Crystal & Case & Functional & Remark & ¹⁷O NMR quadrupolar coupling parameter C_Q [MHz] \\
\hline
low-density amorphous structure of InGaZnO4 at 4.75 grams per cubic centimetre & O atom (bonded to 2 In, 1 Ga and 1 Zn; 3.10 Å from the defect) at an O vacancy (charge 0; the missing O was bonded to 2 In and 1 Zn; nearest metals Zn at 1.6 Å, In at 1.9 Å, In at 2.5 Å, Ga at 3.0 Å and Ga at 3.5 Å) & HSE06 on r²SCAN geometries & such values missed their lab check; a learned potential made the glass & -2.48 \\